crystal, system, method, remark, "Eth (thermochemical, 0 K) [eV]"
gas-phase dissociative electron attachment e⁻ + CuH(hfac) → Cu(hfac) + H⁻, hfac: hexafluoroacetylacetonato, PBE0-D3(BJ)//ωB97X-D3(BJ), not checked against measurements, 1.20